DFT results

We ran ωB97M-V/SMD//B3LYP-D4 with no outer waters on InCl6³⁻ (aq) (octahedral, S = 0) and found that its lowest In–Cl WBI is 0.49 and its WBI_max(In–Cl) is 0.50.